Simulation summary

1. VPdSi (P63/mmc): LDA+SOC near-Fermi-level density of states (DOS, window half-width ≈ 0.2 eV) 1.074 states/eV per atom, largest local spin magnetic moment μ_spin 0.128 Bohr magnetons, max. abs. orbital moment on a single atom 0.004 Bohr magnetons
2. molybdenum diphosphide (C2/m), at 3 GPa: r²SCAN near-Fermi-level density of states (DOS, window half-width ≈ 0.2 eV) 0.211 states/eV per atom
3. cubic lutetium dihydride, [001], [110] shear strain component = +4.5%: AM05 near-Fermi-level density of states (DOS, window half-width ≈ 0.2 eV) 0.192 states/eV per atom, mean Fermi velocity ⟨vF⟩ 7.212 10⁵ m/s, strain energy per atom 5.024 meV per atom, tangential stress 3.512 GPa
4. ZrRh2Cu (Fm-3m): r²SCAN near-Fermi-level density of states (DOS, window half-width ≈ 0.2 eV) 0.824 states/eV per atom, mean Fermi velocity ⟨vF⟩ 2.992 10⁵ m/s, ħω_p (directional average) 4.412 eV, direction-averaged ρλ 10.58 10⁻¹⁶ Ω m²